DFT results

NiBi2 contact on ZnO(10-10) | r2SCAN | interface energy: 1.03 J/m²
monoclinic Cu2SiSe3(010) on top of cubic ScNiBi(110) | r²SCAN+rVV10 with HSE06 band edges | valence offset (film less substrate): -0.80 eV | conduction offset (film less substrate): 0.41 eV